1. Ti$_2$W (P2$_1$/m, no. 11), (010)-oriented surface, 4.5 Å film: N12 (remark: doubtful: it includes the strain energy of another functional's geometry) surface energy per unit area 2.33 J/m²
2. millerite (NiS) (R3m, no. 160), (11-20)-oriented surface, 9.4 Å film: PET-OMat-S (machine-learned potential) surface energy per unit area 0.47 J/m²
3. BaScSn (P4/nmm, no. 129), (100)-oriented surface, 9.9 Å film: DFT-HSE06 (remark: doubtful: it includes the strain energy of another functional's geometry) surface energy per unit area 0.77 J/m²
4. Fe$_4$Pt (I4/m, no. 87), (110)-oriented surface, 13.8 Å film: DFT-r2SCAN surface energy per unit area 2.65 J/m²
5. D022 VPt$_3$ (I4/mmm, no. 139), (100)-oriented surface, 7.7 Å film: MACE-MPA-0 (machine-learned potential) surface energy per unit area 2.11 J/m²
6. CsK$_2$Cl$_3$ (Immm, no. 71), (010)-oriented surface, 13.1 Å film: HSE12 (remark: doubtful: it includes the strain energy of another functional's geometry) surface energy per unit area 0.09 J/m²
7. TiNb (Pm-3m), (110) surface, 18.2 Å film: DFT-PBEsol surface energy per unit area 2.05 J/m²
8. V$_2$Ni$_3$ (Cmcm, no. 63), (001)-oriented surface, 6.1 Å film: PET-OMat-S (machine-learned potential) surface energy per unit area 2.36 J/m²